HSE03 predicts that TiCrNiAl (space group #216) has a largest local magnetic moment (spin contribution) of 3.718 μ_B.